First-principles data

Formula, Space group, Functional, Result
monoclinic K2Ba2O3, C2/m, r2SCAN+rVV10, hole mass (along b) 1.7 m_e; hole mass (along a) 2.7 m_e
monoclinic Tl2PbUSe4, P2/m, r2SCAN+rVV10, hole mass (along b) 0.69 m_e; hole mass (along [101]) 9.9 m_e; hole mass (at 5° from [10−1]) 48 m_e
triclinic LiBr7, P-1, r2SCAN+rVV10, hole mass (at 3° from b) 2.1 m_e; hole mass (at 10° from the normal to the ab plane) 18 m_e
orthorhombic Fr3PaSe4, Cmmm, r2SCAN+rVV10, hole mass (along b) 0.75 m_e; hole mass (along a) 1.2 m_e; hole mass (along c) 1.3 m_e
monoclinic CaPuO2I, P21/m, DFT-r2SCAN, hole mass (along b) 22 m_e
Li2ScPuS4, P2/m, DFT-r2SCAN, hole mass (along b) 0.35 m_e; hole mass (along c) 1.1 m_e; hole mass (normal to the bc plane) 24 m_e
C20H10O4, P-1, r2SCAN+rVV10, hole mass (at 19° from b) 3.3 m_e; hole mass (at 20° from the normal to the bc plane) 9.4 m_e; hole mass (at 14° from the normal to the ab plane) 18 m_e
CsIrHF6, P1, DFT-r2SCAN, hole mass (at 20° from [1−11]) 36 m_e
Li4Y3ScS8, R-3m, DFT-r2SCAN, hole mass (in the ab plane) 2.1 m_e; hole mass (along c) 0.46 m_e
LuO(OH), P21/m, DFT-r2SCAN, hole mass (along a) 0.93 m_e; hole mass (along b) 1.5 m_e
orthorhombic RbMgInO3, Cmcm, DFT-r2SCAN, hole mass (along c) 1.7 m_e; hole mass (along a) 1.9 m_e; hole mass (along b) 7.8 m_e
monoclinic C15H8F3NO2, Cc, r2SCAN+rVV10, hole mass (along b) 2.2 m_e; hole mass (along c) 2.7 m_e
tetragonal Zr3Pd4Bi4, I-42m, DFT-r2SCAN, hole mass (in the ab plane) 0.42 m_e; hole mass (along c) 19 m_e
Cr2SnTeO8, Cmmm, r2SCAN+U, hole mass (along a) 7.9 m_e; hole mass (along c) 10 m_e; hole mass (along b) 18 m_e
triclinic C16H15N3, P-1, r2SCAN+rVV10, hole mass (at 3° from the normal to the ac plane) 1.9 m_e; hole mass (at 2° from c) 2.8 m_e; hole mass (at 4° from the normal to the bc plane) 24 m_e
langasite-type Sr3Fe3SbSi2O14, -, r2SCAN+U, hole mass (in the ab plane) 5.2 m_e; hole mass (along c) 4.0 m_e